Simulation summary

HSE06 on r²SCAN+rVV10 geometries predicts that Ce-doped antipolar orthorhombic Pbca HfO2 with 25% of the cation sites occupied by Ce (zero stress, one Hf24Ce8O64 special quasirandom structure (SQS)) (remark: not checked against measurements) has a ΔE_HOMO relative to the polar Pca2_1 phase, aligned at the anions of -0.10 eV and a conduction-band-minimum shift from the polar Pca21 phase's value, anion-aligned of 0.00 eV.